First-principles data

binary-encounter-Bethe (BEB) theory on Hartree-Fock orbitals with an ωB97M-V threshold predicts that gaseous GaCl2(NSi2H6) (name: dichloro(disilylamido)gallium) (remark: not checked against measurements) has a σ_ion (total, electron impact, 100 eV) of 17.2 Å², a σ_ion (total, electron impact, 200 eV) of 13.5 Å², a σ_ion (total, electron impact, 500 eV) of 7.93 Å² and a σ_ion (total, electron impact, 1000 eV) of 4.84 Å².
LAK on r2SCAN geometries predicts that an O atom (bonded to 2 In and 2 Zn at 2.04 to 2.17 Å) in amorphous oxide with a metal composition of In:Ga:Zn = 5:1:3 (pristine, quenched model 2) (remark: such values missed their lab check; a learned potential made the glass) has a C_Q(¹⁷O) of 2.33 MHz.
rev-vdW-DF2 predicts that ZrCl4 adsorbed on the Ir(111)(2×2)-O surface with O in fcc hollows at 1/4 ML (associative (non-dissociative) adsorption at 0.98 nm⁻²) (remark: not checked against measurements) has an adsorption energy (negative if bound) of -2.10 eV.
ωB97M-V//r2SCAN+rVV10 predicts that the reaction PH3(g) + H* → PH2* + H2(g) (exchange with a surface group; the two bonds swap partners) at a surface Si atom on H-covered Si(001)-2×1, strained by −1.5% in its plane (2.29 nm² cell) (remark: not checked against measurements) has an E_ads of the unreacted molecule (negative = bound) of -0.26 eV, a reaction energy with both reactants and products at infinite separation of -0.21 eV, an energy of reaction from isolated reactants to adsorbed products, before any product desorbs of -0.26 eV and a desorption energy of the gas-phase product of 0.05 eV.
LAK on r2SCAN geometries gives a Ga atom (bonded to 4 O; 3.95 Å from the defect) at an O vacancy holding one H (charge +1; as H on metal; the missing O was bonded to 2 In, 1 Ga and 1 Zn; nearest metals Ga at 2.0 Å, In at 2.3 Å, Zn at 2.3 Å, In at 2.4 Å and Zn at 3.3 Å) in amorphous InGaZnO4 (remark: such values missed their lab check; a learned potential made the glass) a ⁷¹Ga QCC (C_Q) of -18.1 MHz.
HSE06 (partly with r2SCAN force constants) + T-matrix and Boltzmann transport gives a beryllium-on-boron substitution in zinc-blende BP (F-43m) ([defect] = 1×10²⁰ cm⁻³, q = -1, ignoring scattering from mobile carriers) (remark: the same calculation in r2SCAN missed its lab check on dopants that give free carriers) a drop in κ_lat at T = 300 K of 30 % and an increase in thermal resistivity at 300 K of 0.80 m K/kW.
PBEsol + non-self-consistent spin-orbit coupling on rescaled r2SCAN geometries predicts that a free-standing (110) slab, 0.22 nm thick, of Mo (Im-3m) (1 atom thick, at 300 K, current in the [1-1-1] direction) (remark: not checked against measurements; the relaxation wasn't fully converged; functionals differ widely on its moments) has a ballistic conductance per unit width G/W of 10.3 G₀/nm, a specific ballistic conductance Gb/A of 3.59 ×10¹⁵ S/m², a ratio of ballistic conductance per cross-sectional area to that of the bulk of 2.81 and a bulk-normalized conductivity (CRTA, same τ as bulk) of 2.22.
PBE0-D3(BJ)//ωB97X-D3(BJ) gives the dissociative (e,2e) reaction of gas-phase SnFI2 leading to atomic F and rearranged SnI2⁺ (remark: not checked against measurements) a thermochemical threshold at 0 K of 11.73 eV.
rev-vdW-DF2//r2SCAN+rVV10 predicts that an inhibitor layer of butanethiol (bound by BuSH + OH* → C4H9S* + H2O) on hydroxylated monoclinic ZrO2 (-111) surface with a bridging OH density of 4.5 nm⁻² (surface cell area 1.33 nm²) (remark: r2SCAN+rVV10 missed its lab check on layers' densities and losses) has an incremental reaction energy per molecule from 0 to 0.8 molecules per nm² of -0.32 eV, an incremental reaction energy per molecule from 0.8 to 1.5 molecules per nm² of -0.30 eV, an incremental reaction energy per molecule from 1.5 to 2.3 molecules per nm² of -0.34 eV, an incremental reaction energy per molecule from 2.3 to 3 molecules per nm² of 0.03 eV and an incremental reaction energy per molecule from 3 to 3.8 molecules per nm² of 0.23 eV.
LAK gives HfPdGa (P-62c) (r2SCAN structure) a ballistic conductance per unit area across the (0001) plane of 0.308 ×10¹⁵ S/m², a ballistic conductance per unit area across the (10-10) plane of 0.0987 ×10¹⁵ S/m², a ballistic conductance per unit area across the (11-20) plane of 0.102 ×10¹⁵ S/m² and a ballistic conductance per unit area across the (10-11) plane of 0.220 ×10¹⁵ S/m².
r2SCAN-D4//ωB97X-D3(BJ) predicts that the gas-phase dissociative electron attachment e⁻ + SnMe(NMe2)3 → SnMe(NMe2)2⁻ + NMe2 (remark: not checked against measurements) has a thermochemical threshold at 0 K of 0.28 eV.
rev-vdW-DF2 gives CH3CO adsorbed on Ni-terminated δ-Ni2Si(100) (axes b < a < c) a minimum adsorbate–surface C–Ni distance of 1.88 Å, a minimum adsorbate–surface O–Ni distance of 1.97 Å, a C–H bond length in the adsorbate of 1.10 Å, a d(C–C) in the adsorbate of 1.51 Å and a C–O bond length in the adsorbate of 1.25 Å.